Simulation summary

Compound & Space group & System & Theory & Remark & Result \\
\hline
gas-phase reaction IrCp(CO)2 → IrCp(CO) + CO & - & - & PBE0-D3(BJ) & - & initial-state Ir-C bond length for the ligand that is lost 1.841 angstrom; total Wiberg-Mayer bond index to the leaving ligand 1.13; relaxed force constant of the breaking bond 442 N/m; atoms-in-molecules (AIM) charge on the leaving ligand in the reactant -0.18 e; bond snapping energy (electronic, unrelaxed fragments) 325 kJ/mol \\
F_i in a-In-Ga-Zn-O (In:Ga:Zn = 1:1:2) & - & site occupied as fluoride at defect charge -1, F bound 2.05 Å from Zn and 2.12 Å from In, electron chemical potential at the CBM, ½F$_2$ reference state & DD-PBE0 & a learned potential made the glass; not checked against measurements; one site in one model & defect formation energy E^f[X^q] for q = -1 -3.59 eV \\
clean tungsten (110) surface & - & ordered monolayer of the phosphonic acid C10H6F17O3P (R-PO(OH)2 → RPO3H* + ½ H2, R = 1H,1H,2H,2H-perfluorodecyl), molecules packed at 2.83 per nm², 1 to a cell & rev-vdW-DF2 & not checked against measurements & SAM formation energy per molecule vs the unfunctionalized surface and gas-phase precursor (negative if exothermic) -3.02 eV; energy change per unit area on reaction of the gas with the uncoated surface (negative if energy is released) -8.6 eV/nm²; bare-surface work function Φ$_0$ 5.08 eV \\
BCl$_2$(ads) → BCl(ads) + Cl(ads) on Ru(0001) at a B precoverage of 23.6 nm⁻² & - & slab cell with a surface area of 1.02 nm² & harmonic transition-state theory on rev-vdW-DF2 & this method missed its lab check on clean surfaces' barriers; the surface itself rearranges; the layer has a lower arrangement that the search missed; the barrier may be too high, as the path starts above the reactants' lowest state; the layer rearranges into a lower form than its reference; the search may have missed a lower arrangement of the layer & log10(k$_{rev}$/s⁻¹) at 300 °C, per site at unit coverages 1.8 \\
bare, unpassivated amorphous InGaZnO$_4$ & - & N atom (bonded to 2 C and Zr, and to Zn of the surface) of intact adsorbed ZrCp(NMe2)3, at a coverage of 0.86/nm² & PBEsol ΔSCF on r2SCAN+rVV10 geometries & its lab check passed, but had no case like this; one small patch, and a learned potential made the glass; at best metastable, as a reacted form is lower & E$_B$(N 1s) (adsorbate-free surface E$_{vac}$ = 0, calibrated to one experimental line) 404.33 eV \\
gaseous InMe2(CH2Ph)⁺ & - & doublet, cation of: (benzyl)dimethylindium & ωB97X-D3(BJ) & - & smallest indium–carbon internuclear separation (central atom to ligand) 2.091 angstrom; maximum In–C distance (central atom to ligand) 2.855 angstrom; min ∠C-In-C 94 degrees; largest C–In–C bond angle 159 degrees \\
Bi$_9$I$_2$ & P2$_1$/m & r2SCAN cell and atomic positions, with c > a > b & HSE & without dispersion, so weakly bound layers or chains may lie too far apart & Fermi velocity averaged over the Fermi surface 5.41 ×10⁵ m/s \\
dissociation of adsorbed SiClI into adsorbed SiI and adsorbed Cl on the Si-terminated (021) surface of C49-TiSi$_2$ (indexed with a < c < b) & - & - & RPBE//rev-vdW-DF2 & the saddle has no imaginary mode on a rigid slab; the surface itself rearranges & activation energy from the adsorbed reactant 0.43 eV \\
SiH3SiHSiH3 adsorbed on Ni-terminated δ-Ni2Si(100) (axes b < a < c) & - & - & RPBE//rev-vdW-DF2 & the same calculation in rev-vdW-DF2 missed its lab check; a bond is so stretched that an adsorbate may be little more than its pieces; some starts fell apart, so it may be short-lived & formation energy (reference species: SiH$_4$(g), H$_2$(g)) -2.50 eV \\
dissociation of adsorbed CH$_3$CH(CH$_2$)CH$_3$ into adsorbed CH$_3$CH(CH)CH$_3$ and an adsorbed H atom on Al-terminated γ-TiAl(110) & - & - & harmonic transition-state theory on RPBE//rev-vdW-DF2 & - & base-10 logarithm of the forward reaction rate constant in s⁻¹ at 200 °C 0.0; base-10 logarithm of the forward reaction rate constant in s⁻¹ at 300 °C 2.1; base-10 logarithm of the forward reaction rate constant in s⁻¹ at 400 °C 3.6; log10(k$_{rev}$/s⁻¹) at 300 °C, per site at unit coverages 2.7 \\
amorphous indium gallium zinc oxide with an atomic ratio of In:Ga:Zn = 4:2:3 & - & Ga atom (bonded to 4 O; 3.72 Å from the defect) at interstitial H (charge +1; as a hydroxyl; nearest metals Zn at 2.3 Å, Zn at 2.4 Å, In at 2.7 Å, In at 2.8 Å and Ga at 2.9 Å) & r²SCAN & not checked against measurements; a learned potential made the glass; the structure isn't a minimum in HSE06; includes a lasting rearrangement of the glass; without the cell's charged background, about 0.2 eV higher per unit of positive charge; with the core hole its sign may differ & initial-state Ga 1s core-level shift (CLS) from the mean Ga binding energy in the defect-free film -0.39 eV; initial-state Ga 1s core-level binding energy shift relative to the same atom in the defect-free structure -0.05 eV \\
α-cristobalite SiO$_2$(101) surface with 4.9 single silanol groups per nm² & - & loss peak (mostly the O-H stretch of weakly hydrogen-bonded OH bonded to Si) in the infrared difference spectrum (after less before, reacting groups only, field normal to the surface, 20 cm-1 line width) of the step O-H* + HfCl4 → O-HfCl3* + HCl, 1.6 nm² per periodic cell & r2SCAN+rVV10 & not checked against measurements; the product may have lower forms & loss of infrared intensity per cell, expressed as that of a single line of equal height 36 km/mol \\
silicon-rich hydrogenated amorphous silicon nitride (SiN:H) with 13% H (modelled as Si52N56H16) & - & reaction Si-N + H2 → Si-H + H-N of one molecule with one Si-N bond, at one 1.79 Å bond picked for a low product, with the attacked Si bonded to 3 N and 1 Si, and the leaving N to 3 Si at angles of 111° and 128° to the bond & r2SCAN+rVV10 & this method missed its lab check on reaction energies; the glass is a bond-switching model & reaction energy ΔE referenced to the isolated molecule and the bare glass, negative if favorable -0.72 eV \\
S substituting for Al at the coincidence interface of Al3Sc(111) with Si-terminated 3C-SiC(111) & - & interfacial solute density of one atom per 1.16 nm², 4:13 surface cells in coincidence at 13.9°, SiC side strained by 4.1% and 4.1% & r²SCAN & this method missed its lab check; an idealized interface, with no sites tried inside the SiC; the conductor would break within itself first & change in Griffith work of interfacial separation per solute atom (Rice-Wang, negative if embrittling), solute on the Al$_3$Sc fracture surface -0.03 eV; change in work of separation per unit area, solute on the Al$_3$Sc fracture surface 0.00 J/m2 \\
substitutional N on the O site in amorphous In-Ga-O (In:Ga = 1:1) & - & where the host O had bonds of 1.83 Å to Ga and 2.09 and 2.10 Å to In, Fermi level at the bottom of the conduction band, with respect to 1/2 N$_2$ and 1/2 O$_2$ & HISS & a learned potential made the glass; not checked against measurements, and a related check on crystals missed; a single hole may be bound too weakly; one site in one model & defect formation energy E^f[X^q] for q = 0 4.70 eV \\
H-saturated Si(001)-(2×1) surface & - & reaction GeCl2(g) + H* → GeHCl2* (insertion in a surface bond) at a surface Ge atom next to Si, A$_{cell}$ = 2.36 nm² & transition-state theory on rev-vdW-DF2//r2SCAN+rVV10 & not checked against measurements & log10 of the first-order rate constant in s⁻¹ for barrier crossing from the adsorbed state at 800 °C 6.8; log10 of the first-order rate constant in s⁻¹ for barrier crossing from the adsorbed state at 1000 °C 7.7 \\
rutile TiO2 & - & (100) film at -0.5% biaxial strain, space group Pnnm, the ideal rutile cell's axes, single domain at 0 K and fixed strain & DFT-LDA & the same calculation in r2SCAN+rVV10 missed its lab check; undoped rutile TiO2 comes out much too soft & mean static relative permittivity 209; static relative permittivity along the film normal 190; static k-value in the a direction 190; total (electronic + ionic) dielectric constant along b 164; static dielectric tensor component ε$_{cc}$ 273 \\
amorphous indium gallium zinc oxide with an atomic ratio of In:Ga:Zn = 4:1:1 & - & O atom (bonded to 4 In; 3.40 Å from the defect) at an O vacancy (charge 0; the missing O was bonded to 4 In; nearest metals In at 1.6 Å, In at 2.0 Å, In at 2.2 Å, In at 2.6 Å and Ga at 3.7 Å) & r²SCAN & such values missed their lab check; a learned potential made the glass; it may ionize in a larger cell & NQCC C_Q for ¹⁷O -2.71 MHz; asymmetry parameter η of the electric field gradient tensor 0.84 \\
the aqueous conversion of [Ta(C6H6O7)(OH)3(H2O)] (distorted octahedral, singlet, ligand bound by 1 alcohol O and 1 carboxyl O, protonated at carboxyl O ×2) to [Ta(C6H6O7)(OH)3] (octahedral, singlet, ligand bound by 1 alcohol O and 2 carboxyl O, protonated at carboxyl O ×2) & - & balanced by liquid water; ligand, in any protonation state: citrate & ωB97M-V/SMD//B3LYP-D4 with no outer waters & not checked against measurements & standard Gibbs free energy change at 25 °C -2.1 kJ/mol \\
amorphous In-Ga-Zn oxide (In:Ga:Zn = 1:2:1) & - & O atom (neighbours Ga at 1.85 Å (which has 4 O), Ga at 1.85 Å (4 O), Ga at 2.04 Å (6 O); 2.68 Å from the defect) at an O vacancy (charge +2; the missing O was bonded to 2 In and 1 Ga; nearest metals In at 2.4 Å, Ga at 2.6 Å, Ga at 2.8 Å, In at 3.0 Å and Ga at 3.2 Å) & LAK with a full core hole on r2SCAN geometries & such values missed their lab check; a learned potential made the glass & change in oxygen K-edge X-ray absorption onset energy from that of the same atom without the defect 0.21 eV; O K-edge NEXAFS centroid shift referenced to the same atom without the defect -0.15 eV \\
the reaction RuCl3* → RuCl2* + Cl* on Al-terminated RuAl(100) & - & - & RPBE//rev-vdW-DF2 & this method puts whole depositions too far uphill; a bond is so stretched that an adsorbate may be little more than its pieces & reaction energy with each species adsorbed separately -0.74 eV \\
iridium monosilicide & Pnma & freestanding 1.11-nm-thick (100)-oriented thin film, [001] transport at 300 K, 12 atomic layers, two Si-terminated surfaces with an as-cut outer Si–Ir interlayer distance of 1.00 Å & RPBE on rescaled r2SCAN geometries & not checked against measurements & G$_{ball}$/W 7.29 G₀/nm; ballistic conductance per unit area 0.504 ×10¹⁵ S/m²; ballistic conductance per unit area relative to bulk 1.55; (σ/τ)/(σ/τ)_bulk at equal constant τ 1.56 \\
amorphous HfOF$_2$ & - & reaction Hf* + 4 F* + 3 HCl(g) → Hf vacancy + HfFCl3(g) + 3 HF(g) at a top Hf atom (originally bonded to 6 F), 1.39 nm² slab cell & rev-vdW-DF2//r2SCAN+rVV10 & r2SCAN+rVV10 missed its lab check on which materials etch; one site of one small amorphous model & energy change of the overall reaction per etched atom 2.88 eV \\
6-cation-layer free-standing (0001) slab of hexagonal wurtzite ZnO (P63mc) & - & 2×2 surface unit cell, area 36 Å², 2 Cl⁻ added to the positively charged face and an equal number of H⁺ to the negatively charged face & r2SCAN+rVV10 & not checked against measurements & average M–O_3c bond length on the negative polar face 1.89 angstrom; ⟨q$_{Bader}$⟩ of O bound to 3 cations at the P− face -1.25 e; average M–OH distance for OH bridging 3 metal centers on the P− side 2.05 angstrom; avg. Bader partial charge of OH (bound to 3 cations, negative polar surface) -0.65 e \\
amorphous indium gallium zinc oxide with an atomic ratio of In:Ga:Zn = 3:1:1 & - & In atom (bonded to 5 O; 3.62 Å from the defect) at an O vacancy (charge 0; the missing O was bonded to 3 In; nearest metals In at 1.7 Å, In at 2.0 Å, In at 2.6 Å, Zn at 3.3 Å and In at 3.6 Å) & r²SCAN & not checked against measurements; a learned potential made the glass; with the core hole its sign may differ & initial-state In 1s core-level shift (CLS) from the mean In binding energy in the defect-free film 0.07 eV; initial-state In 1s core-level binding energy shift relative to the same atom in the defect-free structure -0.10 eV \\
gas-phase reaction Al(CH3CH(CH2)CH3)2(EtCp) → Al(CH3CH(CH2)CH3)(EtCp) + CH3CH(CH2)CH3 & - & - & a collision-limit estimate on ωB97M(2)//PBE0-D3(BJ) with Lindemann falloff & not checked against measurements & upper bound on the rate constant as log10(k/s⁻¹), 300 °C, 100 Pa N$_2$ -8.0 \\
dissociative electron capture by gaseous TaHCl to give TaH + Cl⁻ & - & - & r2SCAN-D4//ωB97X-D3(BJ) & not checked against measurements; includes a large, rough spin-orbit shift; a ground state's spin is unsure & minimum energy thermochemically required for the reaction at 0 K 1.41 eV \\
amorphous In-Zn-O with In:Zn = 1:2 & - & In atom (neighbours O at 2.07, 2.09, 2.15, 2.34 and 2.36 Å; H at 2.18 Å; nearest metal Zn at 3.11 Å; 2.18 Å from the defect) at interstitial H (charge 0; as H on metal; nearest metals Zn at 1.8 Å, Zn at 2.0 Å, In at 2.2 Å, Zn at 3.1 Å and Zn at 3.1 Å) & HSE06 on r2SCAN geometries & a learned potential made the glass; the structure isn't a minimum in HSE06; this method's Ga and In couplings were 30 to 70% too small in two measured radicals; the isotropic part lacks core polarization; this form is never the stable one in HSE06 & isotropic ¹¹⁵In HFCC -244 MHz; ¹¹⁵In hyperfine coupling tensor principal component (smallest in magnitude) -233 MHz; ¹¹⁵In hyperfine coupling tensor principal component (intermediate in magnitude) -249 MHz; strongest principal hyperfine coupling to the indium-115 nucleus -251 MHz \\
Pca2₁ HfO$_2$ with 6.25% Al on cation sites, compensated by vacancies on 1.56% of O sites & - & ε$_{biax}$ = 0%, (001) film, one Hf$_{30}$Al$_2$O$_{63}$ SQS, monodomain, axes: 1 long, 3 along P (P = 0 in fluorite) & GGA-PBEsol & not checked against measurements & elastic constant C$_{11}$ 328 GPa; elastic constant C$_{22}$ 379 GPa; elastic constant C$_{33}$ 389 GPa; elastic constant C$_{23}$ 129 GPa; elastic constant C$_{13}$ 98 GPa; elastic constant C$_{12}$ 127 GPa \\
In3AlAs4 & P-43m & Sn on Al's site, an ordered alloy & DD-RSH-CAM & this method missed its lab check & highest stable charge q 1 e; lowest stable charge state 0.00 e \\
single Ga atom on free-standing ML 1H-TaS$_2$ with one empty S column & - & - & r2SCAN+rVV10 on rev-vdW-DF2 geometries & this method missed its lab check; noisy, as this method makes the sheet falsely magnetic & E$_b$ at the lowest-energy site, relative to the free atom (positive = bound) 3.04 eV; transition-state energy relative to the isolated atom, for passage through the sheet -2.14 eV; ΔE$_{min}$ (ref. adatom on pristine sheet) 0.02 eV; E$_{TS}$ for penetration vs. adatom on the pristine sheet 0.93 eV \\
cluster of 5 Ru atoms on a MoS$_2$ monolayer & - & before reaction with the surface & rev-vdW-DF2 & the same calculation in r2SCAN+rVV10 missed its lab check & energy of the heaped or upright form less the flat-lying form -1.32 eV \\